Relaxed structures from a DFT study of these cases:
- the reaction Ga* + Cl* + H2O(g) → Ga(OH)* + HCl(g) at a top Ga atom (originally bonded to 3 N and 2 Cl) on GaN(0001), with three Cl for every four top Ga atoms
- a top Ga atom (originally bonded to 3 N and 2 Cl) carrying 1 OH (the surface has 1 Cl fewer) on GaN(0001), with three Cl for every four top Ga atoms

They can include metastable forms and reference structures, such as a clean host or a free molecule. Learned potentials proposed many of the starting structures, and made any amorphous part.

A slab (Cl8Ga48H10N48O), relaxed in r2SCAN+rVV10 with the first 57 atoms held:
115
Lattice="11.0056 0 0 -5.5028 9.5311 0 0 0 32.5" pbc="T T F"
H 1.829 0.009 6
H -0.906 1.589 6
H 1.829 3.167 6
H 7.332 3.187 6
H 4.597 4.766 6
H 7.332 6.345 6
H 1.829 6.364 6
H -0.906 7.943 6
H 1.829 9.522 6
N 7.339 0.003 7.02
N 4.586 1.589 6.954
N 10.085 1.589 7.02
N 1.836 3.18 7.02
N 7.339 3.174 7.02
N -0.917 4.766 6.954
N 4.582 4.766 7.02
N -3.667 6.357 7.02
N 1.836 6.351 7.02
N -0.921 7.943 7.02
N 4.586 7.943 6.954
N -3.667 9.528 7.02
Ga 3.708 0.068 7.603
Ga 0.917 1.589 7.639
Ga 6.341 1.589 7.603
Ga 3.708 3.109 7.603
Ga -1.795 3.245 7.603
Ga 0.838 4.766 7.603
Ga 6.42 4.766 7.639
Ga -1.795 6.286 7.603
Ga 3.708 6.422 7.603
Ga 0.917 7.943 7.639
Ga 6.341 7.943 7.603
Ga 3.708 9.463 7.603
N 3.668 0 9.56
N 9.171 0 9.56
N 0.917 1.589 9.56
N 6.42 1.589 9.56
N -1.834 3.177 9.56
N 3.668 3.177 9.56
N 0.917 4.766 9.56
N 6.42 4.766 9.56
N -1.834 6.354 9.56
N 3.668 6.354 9.56
N -4.586 7.943 9.56
N 0.917 7.943 9.56
Ga 1.834 0 10.198
Ga 7.337 0 10.198
Ga -0.917 1.589 10.198
Ga 4.586 1.589 10.198
Ga 1.834 3.177 10.198
Ga 7.337 3.177 10.198
Ga -0.917 4.766 10.198
Ga 4.586 4.766 10.198
Ga -3.669 6.354 10.198
Ga 1.834 6.354 10.198
Ga -0.917 7.943 10.198
Ga 4.586 7.943 10.198
N 1.835 0.008 12.145
N 7.312 0.008 12.118
N 4.573 1.576 12.131
N 10.083 1.572 12.142
N 1.837 3.181 12.145
N 7.356 3.208 12.131
N 1.863 6.375 12.129
N -0.93 7.907 12.134
N 4.587 7.956 12.149
N 4.589 4.736 12.151
N -0.901 4.761 12.154
N 7.32 6.367 12.166
Ga 6.414 1.622 12.741
Ga 0.913 1.596 12.781
Ga 3.667 3.143 12.828
Ga -1.817 3.167 12.791
Ga 0.95 4.793 12.765
Ga 6.416 4.769 12.821
Ga -1.851 6.324 12.815
Ga 3.706 6.348 12.779
Ga 0.904 7.946 12.757
Ga -4.595 7.971 12.824
Ga -1.824 9.506 12.779
Ga 3.624 9.527 12.787
N 6.412 1.683 14.63
N 9.039 0.004 14.735
N 0.899 1.614 14.72
N -1.782 3.149 14.748
N 1.007 4.849 14.712
N 3.753 6.348 14.718
N 0.885 7.942 14.678
N -1.814 9.444 14.71
N 3.655 3.09 14.799
N 6.41 4.773 14.775
N -1.865 6.262 14.79
N -4.614 8.02 14.801
Ga 1.92 6.455 15.312
Ga 1.872 0.07 15.381
Ga 7.167 0.05 15.363
Ga 10.078 1.524 15.378
Ga 1.804 3.189 15.399
Ga 7.361 3.187 15.37
Ga -0.826 4.71 15.364
Ga 4.577 4.714 15.417
Ga 7.286 6.373 15.442
Ga -0.919 7.861 15.382
Ga 4.523 8.01 15.429
Ga 4.629 1.464 15.458
O 5.863 0.537 16.736
Cl 2.651 7.5 17.234
Cl 10.455 0.362 17.305
Cl 2.72 1.093 17.278
Cl 0.262 3.747 17.258
Cl 7.673 3.094 17.513
Cl 4.141 4.425 17.531
Cl 6.85 6.666 17.548
Cl -0.777 7.334 17.517
H 0.097 9.515 17.487

A slab (Cl8Ga48H10N48O), relaxed in r2SCAN+rVV10 with the first 57 atoms held:
115
Lattice="11.0056 0 0 -5.5028 9.5311 0 0 0 32.5" pbc="T T F"
H 1.829 0.009 6
H -0.906 1.589 6
H 1.829 3.167 6
H 7.332 3.187 6
H 4.597 4.766 6
H 7.332 6.345 6
H 1.829 6.364 6
H -0.906 7.943 6
H 1.829 9.522 6
N 7.339 0.003 7.02
N 4.586 1.589 6.954
N 10.085 1.589 7.02
N 1.836 3.18 7.02
N 7.339 3.174 7.02
N -0.917 4.766 6.954
N 4.582 4.766 7.02
N -3.667 6.357 7.02
N 1.836 6.351 7.02
N -0.921 7.943 7.02
N 4.586 7.943 6.954
N -3.667 9.528 7.02
Ga 3.708 0.068 7.603
Ga 0.917 1.589 7.639
Ga 6.341 1.589 7.603
Ga 3.708 3.109 7.603
Ga -1.795 3.245 7.603
Ga 0.838 4.766 7.603
Ga 6.42 4.766 7.639
Ga -1.795 6.286 7.603
Ga 3.708 6.422 7.603
Ga 0.917 7.943 7.639
Ga 6.341 7.943 7.603
Ga 3.708 9.463 7.603
N 3.668 0 9.56
N 9.171 0 9.56
N 0.917 1.589 9.56
N 6.42 1.589 9.56
N -1.834 3.177 9.56
N 3.668 3.177 9.56
N 0.917 4.766 9.56
N 6.42 4.766 9.56
N -1.834 6.354 9.56
N 3.668 6.354 9.56
N -4.586 7.943 9.56
N 0.917 7.943 9.56
Ga 1.834 0 10.198
Ga 7.337 0 10.198
Ga -0.917 1.589 10.198
Ga 4.586 1.589 10.198
Ga 1.834 3.177 10.198
Ga 7.337 3.177 10.198
Ga -0.917 4.766 10.198
Ga 4.586 4.766 10.198
Ga -3.669 6.354 10.198
Ga 1.834 6.354 10.198
Ga -0.917 7.943 10.198
Ga 4.586 7.943 10.198
N 1.834 0.038 12.129
N 4.607 1.572 12.119
N 1.844 3.183 12.148
N 7.35 3.212 12.131
N 4.577 4.75 12.141
N 1.836 6.361 12.145
N -0.938 7.912 12.134
N 4.589 7.949 12.147
N 1.829 9.512 12.13
N 10.065 1.575 12.152
N -0.897 4.759 12.167
N 7.324 6.364 12.151
Ga 6.452 1.6 12.741
Ga 0.893 1.618 12.787
Ga 3.687 3.136 12.786
Ga -1.83 3.176 12.817
Ga 0.944 4.772 12.823
Ga 6.402 4.775 12.796
Ga -1.851 6.326 12.814
Ga 3.676 6.353 12.774
Ga 0.89 7.94 12.785
Ga -4.577 7.985 12.765
Ga -1.825 9.522 12.751
Ga 3.641 9.513 12.829
N 6.509 1.626 14.631
N 0.869 1.66 14.725
N 3.738 3.063 14.735
N 6.368 4.798 14.75
N 3.696 6.349 14.716
N 0.832 7.917 14.714
N -4.557 8.061 14.711
N -1.818 9.504 14.673
N -1.826 3.173 14.772
N 0.995 4.781 14.799
N -1.901 6.284 14.789
N 3.603 9.475 14.801
Ga 1.88 0.124 15.315
Ga 4.716 1.464 15.359
Ga 10.046 1.557 15.419
Ga 1.924 3.163 15.43
Ga 7.333 3.203 15.372
Ga -0.878 4.732 15.439
Ga 4.532 4.723 15.376
Ga 1.873 6.421 15.383
Ga 7.243 6.406 15.365
Ga -0.988 7.902 15.383
Ga 4.612 7.918 15.389
Ga 1.707 9.505 15.464
O 5.783 0.578 16.735
Cl 2.402 1.255 17.245
Cl 3.303 4.462 17.294
Cl 5.856 6.863 17.255
Cl 2.338 7.671 17.278
H 5.435 0.081 17.489
Cl 9.967 1.08 17.54
Cl 7.061 3.431 17.512
Cl -0.427 4.53 17.549
Cl -1.528 7.766 17.514

A slab (Cl8Ga48H10N48O), relaxed in r2SCAN+rVV10 with the first 57 atoms held:
115
Lattice="11.0056 0 0 -5.5028 9.5311 0 0 0 32.5" pbc="T T F"
H 1.829 0.009 6
H -0.906 1.589 6
H 1.829 3.167 6
H 7.332 3.187 6
H 4.597 4.766 6
H 7.332 6.345 6
H 1.829 6.364 6
H -0.906 7.943 6
H 1.829 9.522 6
N 7.339 0.003 7.02
N 4.586 1.589 6.954
N 10.085 1.589 7.02
N 1.836 3.18 7.02
N 7.339 3.174 7.02
N -0.917 4.766 6.954
N 4.582 4.766 7.02
N -3.667 6.357 7.02
N 1.836 6.351 7.02
N -0.921 7.943 7.02
N 4.586 7.943 6.954
N -3.667 9.528 7.02
Ga 3.708 0.068 7.603
Ga 0.917 1.589 7.639
Ga 6.341 1.589 7.603
Ga 3.708 3.109 7.603
Ga -1.795 3.245 7.603
Ga 0.838 4.766 7.603
Ga 6.42 4.766 7.639
Ga -1.795 6.286 7.603
Ga 3.708 6.422 7.603
Ga 0.917 7.943 7.639
Ga 6.341 7.943 7.603
Ga 3.708 9.463 7.603
N 3.668 0 9.56
N 9.171 0 9.56
N 0.917 1.589 9.56
N 6.42 1.589 9.56
N -1.834 3.177 9.56
N 3.668 3.177 9.56
N 0.917 4.766 9.56
N 6.42 4.766 9.56
N -1.834 6.354 9.56
N 3.668 6.354 9.56
N -4.586 7.943 9.56
N 0.917 7.943 9.56
Ga 1.834 0 10.198
Ga 7.337 0 10.198
Ga -0.917 1.589 10.198
Ga 4.586 1.589 10.198
Ga 1.834 3.177 10.198
Ga 7.337 3.177 10.198
Ga -0.917 4.766 10.198
Ga 4.586 4.766 10.198
Ga -3.669 6.354 10.198
Ga 1.834 6.354 10.198
Ga -0.917 7.943 10.198
Ga 4.586 7.943 10.198
N -0.921 1.595 12.143
N 4.582 1.593 12.141
N 1.807 3.167 12.119
N 7.343 3.184 12.137
N -0.926 4.791 12.131
N 4.582 4.752 12.137
N 1.865 6.345 12.14
N 7.301 6.348 12.143
N -3.634 9.512 12.144
N 1.829 9.52 12.149
N -0.897 7.943 12.15
N 4.582 7.968 12.159
Ga 0.91 4.77 12.749
Ga 3.707 0.001 12.828
Ga 9.157 0.023 12.817
Ga 0.925 1.557 12.751
Ga 6.42 1.594 12.772
Ga -1.827 3.203 12.776
Ga 3.635 3.173 12.77
Ga 6.401 4.748 12.816
Ga -1.869 6.375 12.767
Ga 3.709 6.351 12.808
Ga 0.94 7.914 12.8
Ga -4.591 7.951 12.813
N 0.928 1.513 14.67
N 6.435 1.602 14.693
N 3.539 3.146 14.689
N -1.801 3.252 14.726
N 0.895 4.772 14.686
N -1.911 6.402 14.694
N 9.14 0.079 14.802
N 6.38 4.716 14.763
N 3.768 6.337 14.751
N 0.991 7.858 14.763
N -4.594 7.969 14.768
N -1.734 9.53 14.807
Ga -0.878 1.669 15.348
Ga 1.723 3.151 15.311
Ga -0.915 4.869 15.343
Ga 7.279 0.007 15.388
Ga 4.632 1.672 15.429
Ga 7.36 3.164 15.38
Ga 1.935 6.26 15.358
Ga 7.266 6.338 15.388
Ga -0.845 7.892 15.421
Ga 4.581 7.98 15.43
Ga -3.605 9.516 15.397
Ga 4.545 4.617 15.499
O 4.874 3.051 16.775
Cl 0.2 2.793 17.186
Cl -0.57 6.241 17.245
Cl 2.707 5.209 17.267
Cl 0.523 9.458 17.299
Cl 2.276 0.145 17.533
Cl 7.874 2.768 17.491
H 5.508 2.987 17.505
Cl 6.914 6.149 17.522
Cl 4.215 8.384 17.539
